| compound | space group | case | theory | result | measured |
|---|---|---|---|---|---|
| Sc<sub>4</sub>In<sub>3</sub>YN<sub>8</sub> | #6 | - | MACE-MPA-0 (machine-learned potential) | mean atomic volume 12.5 Å³/atom | - |
| Heusler TmAu2In | Fm-3m | - | GGA-PBEsol | unit-cell edge length a 6.883 Å; mass density 13.81 g/cm^3; mean nearest-neighbor separation 2.980 Å | a = 6.856 Å (Heusler type, 298 K, cubic cell doubled relative to CsCl cell) |
| Ba<sub>2</sub>CoNiTe<sub>4</sub> | #99 | - | r²SCAN | density of electronic states g(E) within roughly 0.2 eV on either side of the Fermi level 0.502 states/eV per atom; spin polarisation of the electronic states near the Fermi level -14.21 %; largest atomic spin magnetic moment 1.625 Bohr magnetons | - |
| CrMn3Ge4 | R3 | -3.6% uniaxial strain along [0001] | GGA-PBE | calculated band gap E<sub>g</sub> 0.00 eV | - |